Simulation summary

NH₂/θ-CuAl₂(001), Al-terminated surface, 1.46 nm² cell
functional: r²SCAN+rVV10//rev-vdW-DF2
remark: not checked against measurements; the surface itself rearranges; at best metastable in rev-vdW-DF2; lies above a mixture of thinner and denser layers in rev-vdW-DF2; may be far too high, as forms that rebuild the surface were set aside
mean reaction energy per adsorbate for forming the adlayer from NH₃(g) and H₂(g), at 12.3 nm⁻²: -0.81 eV
mean reaction energy per adsorbate for forming the adlayer from NH₃(g) and H₂(g), at 13.7 nm⁻²: -0.70 eV

layer of adsorbed SiH on silicon-terminated CoSi₂ (111), 1.12 nm² cell
functional: rev-vdW-DF2
remark: not checked against measurements
mean reaction energy per adsorbate for forming the adlayer from SiH₄(g) and H₂(g), at 10.8 nm⁻²: -0.49 eV
mean reaction energy per adsorbate for forming the adlayer from SiH₄(g) and H₂(g), at 13.5 nm⁻²: -0.21 eV

an adlayer of CH2CHCH2 on Mo(110), 1.12 nm² cell
functional: optB88-vdW//rev-vdW-DF2
remark: a forced packing, past saturation
mean reaction energy per adsorbate for forming the adlayer from CH₄(g) and H₂(g), at 6.2 nm⁻²: 2.50 eV
mean reaction energy per adsorbate for forming the adlayer from CH₄(g) and H₂(g), at 7.1 nm⁻²: 2.88 eV

MeCp adlayer on the Rh(211) surface, 1.07 nm² cell
functional: r²SCAN+rVV10//rev-vdW-DF2
remark: not checked against measurements; the slab's lower magnetic state isn't used
mean reaction energy per adsorbate for forming the adlayer from CH₄(g) and H₂(g), at 0.9 nm⁻²: 4.39 eV
mean reaction energy per adsorbate for forming the adlayer from CH₄(g) and H₂(g), at 1.9 nm⁻²: 4.46 eV
mean reaction energy per adsorbate for forming the adlayer from CH₄(g) and H₂(g), at 2.8 nm⁻²: 4.73 eV